First-principles data

## amorphous Al2O3 bearing 7.2 OH groups per square nanometer, surface Al atom (bonded to 5 O; 3.2 Å below the surface's top heavy atom; one of 3 alike)
HSE06 ΔSCF on r2SCAN+rVV10 geometries results
remark: one small patch, and a learned potential made the glass; the surface is metastable, as it has a lower form
Al 2p3/2 BE shift from the substrate signal: 0.65 eV